| Formula | Space group | Functional | Result |
|---|---|---|---|
| Zr2VMnGe2 | P-4m2 | r2SCAN meta-GGA | Mn–Ge nearest-neighbor distance 2.61 Å; V–Ge nearest-neighbor distance 2.61 Å; Zr–Ge nearest-neighbor distance 2.78 Å |
| Ti4Rh5Cu | P4/mmm | r2SCAN meta-GGA | spectral position of the reflectivity minimum 700 nm; reflectance at the dip minimum 50 % |
| Tl3AgS2 | C2/m | r2SCAN+rVV10 | electron band mass 0.46 m₀ |
| V2RhIr | P4/mmm | r2SCAN meta-GGA | vanadium 3d occupation number per atom 3.8; vanadium 3d band centre (filled states only, Fermi level at zero) -2.07 eV; rhodium 4d occupation number per atom 8.2; rhodium 4d band centre (filled states only, Fermi level at zero) -3.27 eV; iridium 5d occupation number per atom 7.9; iridium 5d band centre (filled states only, Fermi level at zero) -3.52 eV |